First-principles data

| compound | symmetry | case | method | result |
|---|---|---|---|---|
| Ge9 Si3 Sn4 | Cm, no. 8 | -3% biaxial strain parallel to (100) | PBE | maximum first-shell bond length around tin 2.785 angstrom; out-of-plane strain ε$_⊥$ for the (100) orientation 1.309 % |
| monoclinic dicopper tin trisulfide | - | -1% biaxial strain parallel to (001) | PBE | maximum first-shell bond length around tin 2.545 angstrom; out-of-plane strain ε$_⊥$ for the (001) orientation 0.743 % |
| SnSiO4 | C2 | +0.5% uniaxial strain along [010] | PBE | maximum first-shell bond length around tin 1.979 angstrom; average transverse strain -0.081 % |
| Au1 Cu1 Pb4 Sn4 | C2, no. 5 | +1% biaxial strain parallel to (001) | PBE | maximum first-shell bond length around tin 3.505 angstrom; out-of-plane strain ε$_⊥$ for the (001) orientation -0.927 % |
| HfSnO4 | Cmmm | -0.8% biaxial strain in the (010) plane | PBEsol | maximum first-shell bond length around tin 2.076 angstrom; out-of-plane strain ε$_⊥$ for the (010) orientation 0.257 % |
| Ag1 Cu5 Sn2 | Pm, no. 6 | under uniaxial strain of +1.6% in the [001] direction | LDA | maximum first-shell bond length around tin 2.924 angstrom; average transverse strain -0.656 % |
| Ge2 Si1 Sn1 | Cm, no. 8 | -3% biaxial strain parallel to (100) | PBEsol | maximum first-shell bond length around tin 2.634 angstrom; out-of-plane strain ε$_⊥$ for the (100) orientation 2.169 % |
| Ge3 Si4 Sn1 | Pm, no. 6 | -1% biaxial strain parallel to (001) | PBEsol | maximum first-shell bond length around tin 2.601 angstrom; out-of-plane strain ε$_⊥$ for the (001) orientation 0.589 % |
| C2 Ge3 Si4 Sn1 | Cm, no. 8 | under uniaxial strain of -2% in the [001] direction | PBE | maximum first-shell bond length around tin 2.246 angstrom; average transverse strain 0.400 % |
| Ge3 N8 Sn3 | C2, no. 5 | under uniaxial strain of +1% in the [100] direction | r2SCAN | maximum first-shell bond length around tin 2.072 angstrom; average transverse strain -0.241 % |
| C1 Si2 Sn1 | Pmm2, no. 25 | - | PBEsol | maximum first-shell bond length around tin 2.236 angstrom |
| Cu1 H12 N2 O6 Sn1 | P-1, no. 2 | -3% biaxial strain parallel to (100) | r2SCAN+D3(BJ) | maximum first-shell bond length around tin 2.080 angstrom; out-of-plane strain ε$_⊥$ for the (100) orientation 1.673 % |
| C1 Sn1 Te1 Zn1 | I2$_1$2$_1$2$_1$, no. 24 | +1% biaxial strain parallel to (001) | PBE | maximum first-shell bond length around tin 2.239 angstrom; out-of-plane strain ε$_⊥$ for the (001) orientation -0.860 % |
| AgCuAu2Sn2 | Immm | - | PBE | maximum first-shell bond length around tin 3.094 angstrom |
| La2 Mn1 O6 Sn1 | C2/m, no. 12 | under uniaxial strain of +1% in the [100] direction | PBEsol | maximum first-shell bond length around tin 2.086 angstrom; average transverse strain -0.298 % |
| SnPbGe2 | Pmm2 | -0.8% uniaxial strain along [001] | PBE | maximum first-shell bond length around tin 2.907 angstrom; average transverse strain 0.301 % |
| Mg1 O6 Sn5 | Cm, no. 8 | under uniaxial strain of +1.6% in the [010] direction | PBE | maximum first-shell bond length around tin 2.292 angstrom; average transverse strain -0.196 % |
| Cu1 In2 Sn2 | C2/c, no. 15 | -1% biaxial strain parallel to (100) | PBEsol | maximum first-shell bond length around tin 2.741 angstrom; out-of-plane strain ε$_⊥$ for the (100) orientation 0.672 % |
| TiSnSe4 | Imma | - | PBEsol | maximum first-shell bond length around tin 2.752 angstrom |
| Si1 Sn2 | Imma, no. 74 | under uniaxial strain of -0.5% in the [010] direction | r2SCAN | maximum first-shell bond length around tin 2.786 angstrom; average transverse strain 0.118 % |
| Ba1 O6 Sn1 Zr2 | Pmm2, no. 25 | - | PBE | maximum first-shell bond length around tin 2.414 angstrom |
| C4 Si3 Sn1 | Amm2, no. 38 | - | PBEsol | maximum first-shell bond length around tin 2.108 angstrom |
| O6 Ru1 Sn1 Sr2 | C2/m, no. 12 | under uniaxial strain of -1% in the [100] direction | PBEsol | maximum first-shell bond length around tin 2.067 angstrom; average transverse strain 0.328 % |
| Ge1 O8 Si2 Sn1 | Cmmm, no. 65 | +0.8% biaxial strain parallel to (001) | PBE | maximum first-shell bond length around tin 2.086 angstrom; out-of-plane strain ε$_⊥$ for the (001) orientation -0.471 % |